Cu$_2$O$_2$Zn [#92], ion: Cu, by: vacancy / the learned potential PET-MAD (on structures that it relaxed and DFT didn't) / copper vacancy migration energy E$_m$ (machine-learning interatomic potential) 0.53 eV / 3D percolation barrier for copper vacancy hopping, computed with a machine-learning force field (MLFF) 0.53 eV